Computed values

Q: What does r²SCAN on r²SCAN+rVV10 geometries give for a free-standing (110) film of 8 cation layers cut from monoclinic (P21/c) ZrO2 (2×1 cell, bare) (remark: not checked against measurements)?
A: The surface energy per unit area (mean of both faces) is 1.49 J m⁻², the energy with respect to the bulk monoclinic (P21/c) phase is 448.4 meV per cation and the absolute vacuum-level difference between the two surfaces is 0.00 eV.